## H loss from Ni(CH2CHCH2)2* to give Ni(CH2CHCH2)(CH2CHCH)* and H* on the Si-terminated (111) facet of NiSi2 already carrying 15.6 Si adatoms per nm², supercell area of 1.15 nm²
harmonic transition-state theory on optB88-vdW//rev-vdW-DF2 results
remark: the same calculation in rev-vdW-DF2 missed its lab check on clean surfaces' barriers; the surface itself rearranges; the layer rearranges into a higher form than its reference, and a lower one may exist; may be too fast, as any rise to the separated fragments isn't counted
log10 of the forward rate coefficient in s⁻¹ at 200 °C: 5.6
log10 of the forward rate coefficient in s⁻¹ at 300 °C: 6.9
log10 of the forward rate coefficient in s⁻¹ at 400 °C: 7.8
log10 of the reactive sticking probability at 300 °C: 0.0

## Mo(CH2CHCHCH2)3* → Mo(CH2CHCHCH2)2* + CH2CHCHCH2* on Mo(110) precovered with 11.4 H atoms/nm², supercell area of 1.75 nm²
harmonic transition-state theory on r2SCAN+rVV10//rev-vdW-DF2 results
remark: the same calculation in rev-vdW-DF2 missed its lab check on clean surfaces' barriers; the barrier may be far too high, as the path may not begin at the reactant's lowest pose; may be too fast, as any rise to the separated fragments isn't counted
log10 of the forward rate coefficient in s⁻¹ at 200 °C: -3.2
log10 of the forward rate coefficient in s⁻¹ at 300 °C: -0.2
log10 of the forward rate coefficient in s⁻¹ at 400 °C: 1.9
log10(reaction probability per collision from the gas) at 300 °C, site blocking by the layer ignored: 0.0